r2SCAN+rVV10 gives AgCuHgSiS4 (space group I-4) a lattice thermal conductivity along a at 300 K by the Boltzmann equation in r2SCAN of 0.83 W/(m K), a lattice thermal conductivity along b at 300 K by the Boltzmann equation in r2SCAN of 0.83 W/(m K), a lattice thermal conductivity along c at 300 K by the Boltzmann equation in r2SCAN of 0.47 W/(m K), a free path beyond which half of the heat is carried at 300 K by the Boltzmann equation in r2SCAN of 10.0 nm, a mean lattice thermal conductivity with one isotope of each element at 300 K by the Boltzmann equation in r2SCAN of 0.71 W/(m K) and a share of the heat-carrying phonons' scattering that is by four-phonon collisions at 300 K by the Boltzmann equation in r2SCAN of 30.7 %. r2SCAN+rVV10 predicts that AlSSbZn (space group R3m, no. 160) has a lattice thermal conductivity along a at 300 K by the Boltzmann equation in r2SCAN of 5.78 W/(m K), a lattice thermal conductivity along b at 300 K by the Boltzmann equation in r2SCAN of 5.78 W/(m K), a lattice thermal conductivity along c at 300 K by the Boltzmann equation in r2SCAN of 7.05 W/(m K), a free path beyond which half of the heat is carried at 300 K by the Boltzmann equation in r2SCAN of 62.7 nm, a mean lattice thermal conductivity with one isotope of each element at 300 K by the Boltzmann equation in r2SCAN of 6.28 W/(m K) and a share of the heat-carrying phonons' scattering that is by four-phonon collisions at 300 K by the Boltzmann equation in r2SCAN of 17.8 %. r2SCAN predicts that BaSnSi3O9 (space group P-6c2) has a lattice thermal conductivity along a at 300 K by the Boltzmann equation in r2SCAN of 2.87 W/(m K), a lattice thermal conductivity along b at 300 K by the Boltzmann equation in r2SCAN of 2.87 W/(m K), a lattice thermal conductivity along c at 300 K by the Boltzmann equation in r2SCAN of 4.48 W/(m K), a free path beyond which half of the heat is carried at 300 K by the Boltzmann equation in r2SCAN of 32.9 nm, a mean lattice thermal conductivity with one isotope of each element at 300 K by the Boltzmann equation in r2SCAN of 3.45 W/(m K) and a share of the heat-carrying phonons' scattering that is by four-phonon collisions at 300 K by the Boltzmann equation in r2SCAN of 8.0 %. r2SCAN predicts that Ca3SnTe4 (space group P4/mmm, no. 123) has a lattice thermal conductivity along a at 300 K by the Boltzmann equation in r2SCAN of 2.65 W/(m K), a lattice thermal conductivity along b at 300 K by the Boltzmann equation in r2SCAN of 2.65 W/(m K), a lattice thermal conductivity along c at 300 K by the Boltzmann equation in r2SCAN of 1.29 W/(m K), a free path beyond which half of the heat is carried at 300 K by the Boltzmann equation in r2SCAN of 8.2 nm, a mean lattice thermal conductivity with one isotope of each element at 300 K by the Boltzmann equation in r2SCAN of 2.23 W/(m K) and a share of the heat-carrying phonons' scattering that is by four-phonon collisions at 300 K by the Boltzmann equation in r2SCAN of 27.6 %. r2SCAN gives double perovskite InO6Sr2Ta a lattice thermal conductivity along a at 300 K by the Boltzmann equation in r2SCAN of 4.03 W/(m K), a lattice thermal conductivity along b at 300 K by the Boltzmann equation in r2SCAN of 3.96 W/(m K), a lattice thermal conductivity along c at 300 K by the Boltzmann equation in r2SCAN of 4.16 W/(m K), a free path beyond which half of the heat is carried at 300 K by the Boltzmann equation in r2SCAN of 26.7 nm, a mean lattice thermal conductivity with one isotope of each element at 300 K by the Boltzmann equation in r2SCAN of 4.07 W/(m K) and a share of the heat-carrying phonons' scattering that is by four-phonon collisions at 300 K by the Boltzmann equation in r2SCAN of 9.0 %. r2SCAN gives MnOSbSm (space group P4/nmm, no. 129) (remark: without scattering by spins) a lattice thermal conductivity along a at 300 K by the Boltzmann equation in r2SCAN of 7.33 W/(m K), a lattice thermal conductivity along b at 300 K by the Boltzmann equation in r2SCAN of 7.33 W/(m K), a lattice thermal conductivity along c at 300 K by the Boltzmann equation in r2SCAN of 2.90 W/(m K), a mean lattice thermal conductivity with one isotope of each element at 300 K by the Boltzmann equation in r2SCAN of 5.93 W/(m K) and a lattice thermal conductivity in its best direction at 300 K by the Boltzmann equation in r2SCAN of 7.33 W/(m K). r2SCAN predicts that monocalcium aluminate (space group P21/m, no. 11) has a lattice thermal conductivity along a at 300 K by the Boltzmann equation in r2SCAN of 21.61 W/(m K), a lattice thermal conductivity along b at 300 K by the Boltzmann equation in r2SCAN of 16.26 W/(m K), a lattice thermal conductivity along c at 300 K by the Boltzmann equation in r2SCAN of 12.48 W/(m K), a free path beyond which half of the heat is carried at 300 K by the Boltzmann equation in r2SCAN of 40.7 nm, a mean lattice thermal conductivity with one isotope of each element at 300 K by the Boltzmann equation in r2SCAN of 16.82 W/(m K) and a share of the heat-carrying phonons' scattering that is by four-phonon collisions at 300 K by the Boltzmann equation in r2SCAN of 3.5 %. r2SCAN gives ZnBeO2 (space group I-42d) a lattice thermal conductivity along a at 300 K by the Boltzmann equation in r2SCAN of 28.22 W/(m K), a lattice thermal conductivity along b at 300 K by the Boltzmann equation in r2SCAN of 28.22 W/(m K), a lattice thermal conductivity along c at 300 K by the Boltzmann equation in r2SCAN of 23.48 W/(m K), a free path beyond which half of the heat is carried at 300 K by the Boltzmann equation in r2SCAN of 155.8 nm, a mean lattice thermal conductivity with one isotope of each element at 300 K by the Boltzmann equation in r2SCAN of 28.20 W/(m K) and a share of the heat-carrying phonons' scattering that is by four-phonon collisions at 300 K by the Boltzmann equation in r2SCAN of 4.2 %. r2SCAN+rVV10 gives Ga4Se7Sr (space group Pmn21, no. 31) a lattice thermal conductivity along a at 300 K by the Boltzmann equation in r2SCAN of 0.59 W/(m K), a lattice thermal conductivity along b at 300 K by the Boltzmann equation in r2SCAN of 1.21 W/(m K), a lattice thermal conductivity along c at 300 K by the Boltzmann equation in r2SCAN of 1.09 W/(m K), a free path beyond which half of the heat is carried at 300 K by the Boltzmann equation in r2SCAN of 18.8 nm, a mean lattice thermal conductivity with one isotope of each element at 300 K by the Boltzmann equation in r2SCAN of 0.98 W/(m K) and a share of the heat-carrying phonons' scattering that is by four-phonon collisions at 300 K by the Boltzmann equation in r2SCAN of 14.8 %. r2SCAN+rVV10 gives CuZn3InS5 (space group P1) a lattice thermal conductivity along a at 300 K by the Boltzmann equation in r2SCAN of 13.44 W/(m K), a lattice thermal conductivity along b at 300 K by the Boltzmann equation in r2SCAN of 12.42 W/(m K), a lattice thermal conductivity along c at 300 K by the Boltzmann equation in r2SCAN of 11.78 W/(m K), a free path beyond which half of the heat is carried at 300 K by the Boltzmann equation in r2SCAN of 260.9 nm, a mean lattice thermal conductivity with one isotope of each element at 300 K by the Boltzmann equation in r2SCAN of 12.71 W/(m K) and a share of the heat-carrying phonons' scattering that is by four-phonon collisions in r2SCAN with dispersion forces at 300 K of 16.7 %. r2SCAN predicts that BaTb2Te4 (space group Pnma, no. 62) has a lattice thermal conductivity along a at 300 K by the Boltzmann equation in r2SCAN of 0.92 W/(m K), a lattice thermal conductivity along b at 300 K by the Boltzmann equation in r2SCAN of 2.15 W/(m K), a lattice thermal conductivity along c at 300 K by the Boltzmann equation in r2SCAN of 1.15 W/(m K), a free path beyond which half of the heat is carried at 300 K by the Boltzmann equation in r2SCAN of 22.6 nm, a mean lattice thermal conductivity with one isotope of each element at 300 K by the Boltzmann equation in r2SCAN of 1.42 W/(m K) and a share of the heat-carrying phonons' scattering that is by four-phonon collisions at 300 K by the Boltzmann equation in r2SCAN of 8.2 %. r2SCAN predicts that Nb2Pd3Se8 (space group Pbam) has a lattice thermal conductivity along a at 300 K by the Boltzmann equation in r2SCAN of 2.98 W/(m K), a lattice thermal conductivity along b at 300 K by the Boltzmann equation in r2SCAN of 2.00 W/(m K), a lattice thermal conductivity along c at 300 K by the Boltzmann equation in r2SCAN of 20.68 W/(m K), a free path beyond which half of the heat is carried at 300 K by the Boltzmann equation in r2SCAN of 85.0 nm, a mean lattice thermal conductivity with one isotope of each element at 300 K by the Boltzmann equation in r2SCAN of 8.84 W/(m K) and a share of the heat-carrying phonons' scattering that is by four-phonon collisions at 300 K by the Boltzmann equation in r2SCAN of 6.4 %.